First-principles data

- orthorhombic Mg2NiS3O in Amm2: PBEsol+DMFT largest lasting moment of a d shell in the paramagnet 0.071 μB, largest instantaneous moment of a d shell 1.084 μB, mass enhancement of the quasiparticles 1.112
- trigonal NaLiCuF6 in P312, (11-20) surface plane, 10.1 Å thin film: PBEsol+DMFT largest lasting moment of a d shell in the paramagnet 1.586 μB, largest instantaneous moment of a d shell 1.686 μB